4H-carborundum, Au interstitial, lowest formation energy configuration for each q by HSE06 (remark: not checked against measurements) -> algebraically smallest eigenvalue of Pij, the elastic dipole tensor, in the +1 charge state with EF at the valence-band edge (positive if the crystal expands) 22.8 eV, median eigenvalue of Pij for q = +1 and EF = Ev (positive = lattice expansion) 26.6 eV, largest principal value of the elastic dipole tensor in charge state +1 with the Fermi level at the VBM (positive for lattice expansion) 26.8 eV